Calculations on AlCl3 on clean amorphous InGaZnO4 (coverage 0.86 per nm², intact) with r2SCAN+rVV10 (remark: one small patch, and a learned potential made the glass) yield a shortest Cl-In bond length between adsorbate and surface of 2.59 angstrom, a shortest Cl-Zn bond length between adsorbate and surface of 2.24 angstrom, a shortest Al-O bond length between adsorbate and surface of 1.82 angstrom and a maximum change in Al–Cl bond length upon adsorption of 0.366 angstrom.